DFT results

MgBr$_{2}$ on GaSe (antiparallel heterobilayer, AbbA AcB stacking), stacking listed bottom to top, anions in uppercase, layers strained to a common in-plane lattice constant | optB86b-vdW (remark: not checked against measurements) | electrostatic potential step Δφ across the slab (vacuum above minus below) 50.1 mV
P-InS/ZrSe$_{2}$ with GaSe-type InS above ZrSe$_{2}$, AbC BccB stacking, stacking listed bottom to top, anions in uppercase, layers strained to a common in-plane lattice constant | HSE06-D3(BJ) on r²SCAN+rVV10 geometries (remark: not checked against measurements) | electrostatic potential step Δφ across the slab (vacuum above minus below) -43.4 mV
bilayer of GaSe-type In2SSe (S-In-In-Se from the bottom) in AbbA AbbA stacking, sites labeled bottom to top, uppercase for anions and lowercase for cations | HSE06-D3(BJ) on r²SCAN+rVV10 geometries (remark: not checked against measurements) | electrostatic potential step Δφ across the slab (vacuum above minus below) 396.2 mV
PtSSe (Se-Pt-S from the top) on SnS$_{2}$ in the AbC CbA stacking, stacking listed bottom to top, anions in uppercase, layers strained to a common in-plane lattice constant | rev-vdW-DF2 (remark: not checked against measurements) | electrostatic potential step Δφ across the slab (vacuum above minus below) 652.2 mV